C4H3BrO4 (space group P-1) | r2SCAN+rVV10 shifted to the HSE06 gap | static refractive index n(0) 1.76 | high-frequency relative permittivity 3.09 | n(589 nm) 1.81 | long-wavelength birefringence 0.427 | 589 nm birefringence 0.483 | constringence 19
ZnCoF6 (space group R-3) | r2SCAN+U shifted to the HSE06 gap | static refractive index n(0) 1.84 | high-frequency relative permittivity 3.40 | n(589 nm) 1.92 | long-wavelength birefringence 0.021 | 589 nm birefringence 0.028 | constringence 13
(N2)(AsF5) (space group P1) | r2SCAN+rVV10 shifted to the HSE06 gap | static refractive index n(0) 1.37 | high-frequency relative permittivity 1.89 | n(589 nm) 1.38 | long-wavelength birefringence 0.078 | 589 nm birefringence 0.080 | constringence 86
GaSiS3 (space group P-31m) | r2SCAN+rVV10 shifted to the HSE06 gap | static refractive index n(0) 2.65 | high-frequency relative permittivity 7.03 | n(589 nm) 2.88 | long-wavelength birefringence 0.333 | 589 nm birefringence 0.463 | threshold energy for direct absorption of 1 per micrometer 2.65 eV
Ca2BiNbO6 (space group Cmc21) | r2SCAN shifted to the HSE06 gap | static refractive index n(0) 1.99 | high-frequency relative permittivity 3.98 | n(589 nm) 2.04 | long-wavelength birefringence 0.094 | 589 nm birefringence 0.103 | constringence 30
K2TlWBr8 (space group P-1) | r2SCAN+U+rVV10 shifted to the HSE06 gap | static refractive index n(0) 2.35 | high-frequency relative permittivity 5.54 | n(589 nm) 2.06 | long-wavelength birefringence 0.472 | 589 nm birefringence 0.452 | threshold energy for direct absorption of 1 per micrometer 0.78 eV
KVCl2F (space group P4/mmm) | r2SCAN+U shifted to the HSE06 gap | static refractive index n(0) 1.67 | high-frequency relative permittivity 2.80 | n(589 nm) 1.69 | long-wavelength birefringence 0.085 | 589 nm birefringence 0.092 | constringence 47
AgTiO(PO4) (space group Pna21) | r2SCAN shifted to the HSE06 gap | static refractive index n(0) 1.91 | high-frequency relative permittivity 3.66 | n(589 nm) 1.96 | long-wavelength birefringence 0.039 | 589 nm birefringence 0.045 | constringence 25
Cs2LaGdO4 (space group P-3m1) | r2SCAN shifted to the HSE06 gap | static refractive index n(0) 1.93 | high-frequency relative permittivity 3.74 | n(589 nm) 1.97 | long-wavelength birefringence 0.055 | 589 nm birefringence 0.057 | constringence 34
Sr2CuRuO6 (space group Cm) | r2SCAN shifted to the HSE06 gap | static refractive index n(0) 3.43 | high-frequency relative permittivity 11.8 | n(589 nm) 2.71 | long-wavelength birefringence 0.401 | 589 nm birefringence 1.577 | threshold energy for direct absorption of 1 per micrometer 1.42 eV
CdCl2 (space group R-3m) | r2SCAN+rVV10 shifted to the HSE06 gap | static refractive index n(0) 1.85 | high-frequency relative permittivity 3.41 | n(589 nm) 1.88 | long-wavelength birefringence 0.040 | 589 nm birefringence 0.043 | constringence 38 [experimental value: refractive index 1.714 (at 589 nm, least principal value)]
HfO2 (space group Pbcn) | r2SCAN shifted to the HSE06 gap | static refractive index n(0) 2.02 | high-frequency relative permittivity 4.07 | n(589 nm) 2.05 | long-wavelength birefringence 0.061 | 589 nm birefringence 0.064 | constringence 45 [experimental value: HfO2 (phase not stated): refractive index 1.95 (infrared), electronic permittivity 4 (refractive index squared)]
NiH2F6 (space group C2/c) | r2SCAN+U shifted to the HSE06 gap | static refractive index n(0) 1.42 | high-frequency relative permittivity 2.01 | n(589 nm) 1.43 | long-wavelength birefringence 0.122 | 589 nm birefringence 0.127 | constringence 76
Li3GeF7 (space group Cm) | r2SCAN shifted to the HSE06 gap | static refractive index n(0) 1.37 | high-frequency relative permittivity 1.86 | n(589 nm) 1.37 | long-wavelength birefringence 0.006 | 589 nm birefringence 0.006 | constringence 110
Ca4TcN5 (space group I4) | r2SCAN shifted to the HSE06 gap | static refractive index n(0) 2.91 | high-frequency relative permittivity 8.49 | n(589 nm) 4.43 | long-wavelength birefringence 0.580 | 589 nm birefringence 2.174 | threshold energy for direct absorption of 1 per micrometer 2.07 eV
Ag2CdGeS4 (space group Pna2_1) | r2SCAN shifted to the HSE06 gap | static refractive index n(0) 2.44 | high-frequency relative permittivity 5.93 | n(589 nm) 2.72 | long-wavelength birefringence 0.039 | 589 nm birefringence 0.055 | threshold energy for direct absorption of 1 per micrometer 2.06 eV
IrI3 (space group C2/m) | r2SCAN+rVV10 shifted to the HSE06 gap | static refractive index n(0) 2.67 | high-frequency relative permittivity 7.11 | n(589 nm) 3.01 | long-wavelength birefringence 0.209 | 589 nm birefringence 0.296 | threshold energy for direct absorption of 1 per micrometer 2.39 eV
AgPS2 (space group C2/c) | r2SCAN shifted to the HSE06 gap | static refractive index n(0) 2.57 | high-frequency relative permittivity 6.59 | n(589 nm) 2.79 | long-wavelength birefringence 0.227 | 589 nm birefringence 0.244 | threshold energy for direct absorption of 1 per micrometer 2.60 eV
C10H12AgF4N2NbO3 (space group Cmme) | r2SCAN+rVV10 shifted to the HSE06 gap | static refractive index n(0) 1.72 | high-frequency relative permittivity 2.97 | n(589 nm) 1.76 | long-wavelength birefringence 0.178 | 589 nm birefringence 0.202 | constringence 26
Sr3ZrTi2O9 (space group P-3m1) | r2SCAN shifted to the HSE06 gap | static refractive index n(0) 2.13 | high-frequency relative permittivity 4.53 | n(589 nm) 2.19 | long-wavelength birefringence 0.001 | 589 nm birefringence 0.000 | constringence 23
Fr2SnI6 (space group Fm-3m) | r2SCAN+rVV10 shifted to the HSE06 gap | static refractive index n(0) 2.19 | high-frequency relative permittivity 4.81 | n(589 nm) 2.21 | threshold energy for direct absorption of 1 per micrometer 1.26 eV | computed optical absorption onset relative to E_g 0.43 eV | threshold energy for direct absorption of 10 per micrometer 4.41 eV
LaBO3 (space group Pnma) | r2SCAN shifted to the HSE06 gap | static refractive index n(0) 1.83 | high-frequency relative permittivity 3.35 | n(589 nm) 1.85 | long-wavelength birefringence 0.070 | 589 nm birefringence 0.074 | constringence 57 [experimental value: refractive index 1.882 (at 589 nm, greatest principal value)]
BaSbF7 (space group P2_1/c) | r2SCAN shifted to the HSE06 gap | static refractive index n(0) 1.49 | high-frequency relative permittivity 2.21 | n(589 nm) 1.50 | long-wavelength birefringence 0.017 | 589 nm birefringence 0.018 | constringence 80
BiClF2 (space group Cmcm) | r2SCAN+rVV10 shifted to the HSE06 gap | static refractive index n(0) 2.07 | high-frequency relative permittivity 4.30 | n(589 nm) 2.14 | long-wavelength birefringence 0.374 | 589 nm birefringence 0.442 | constringence 23
RbSn(SO4)2 (space group P-3) | r2SCAN shifted to the HSE06 gap | static refractive index n(0) 1.70 | high-frequency relative permittivity 2.88 | n(589 nm) 1.73 | long-wavelength birefringence 0.036 | 589 nm birefringence 0.042 | threshold energy for direct absorption of 1 per micrometer 4.28 eV
C4H7N5O2 (space group P2_1/c) | r2SCAN+rVV10 shifted to the HSE06 gap | static refractive index n(0) 1.70 | high-frequency relative permittivity 2.90 | n(589 nm) 1.74 | long-wavelength birefringence 0.389 | 589 nm birefringence 0.433 | constringence 29
TlVCl2F (space group P4/mmm) | r2SCAN+U shifted to the HSE06 gap | static refractive index n(0) 1.97 | high-frequency relative permittivity 3.88 | n(589 nm) 2.02 | long-wavelength birefringence 0.038 | 589 nm birefringence 0.039 | threshold energy for direct absorption of 1 per micrometer 3.73 eV
Sr6CoRu2O12 (space group C2/m) | r2SCAN+U shifted to the HSE06 gap | static refractive index n(0) 2.43 | high-frequency relative permittivity 5.90 | n(589 nm) 3.01 | long-wavelength birefringence 0.262 | 589 nm birefringence 1.544 | threshold energy for direct absorption of 1 per micrometer 1.76 eV
ZrV4S8 (space group P6_3/mmc) | r2SCAN shifted to the HSE06 gap | static refractive index n(0) 3.93 | high-frequency relative permittivity 15.4 | n(589 nm) 3.82 | long-wavelength birefringence 0.650 | 589 nm birefringence 0.799 | threshold energy for direct absorption of 1 per micrometer 1.08 eV
BaMg2Ga2N4 (space group Cm) | r2SCAN shifted to the HSE06 gap | static refractive index n(0) 2.31 | high-frequency relative permittivity 5.35 | n(589 nm) 2.42 | long-wavelength birefringence 0.029 | 589 nm birefringence 0.036 | constringence 16
NaPb2LaCl8 (space group P2/m) | r2SCAN+rVV10 shifted to the HSE06 gap | static refractive index n(0) 1.86 | high-frequency relative permittivity 3.48 | n(589 nm) 1.91 | long-wavelength birefringence 0.046 | 589 nm birefringence 0.049 | constringence 25
KTl3Br4 (space group Cmmm) | r2SCAN+rVV10 shifted to the HSE06 gap | static refractive index n(0) 2.06 | high-frequency relative permittivity 4.23 | n(589 nm) 2.16 | long-wavelength birefringence 0.005 | 589 nm birefringence 0.006 | constringence 14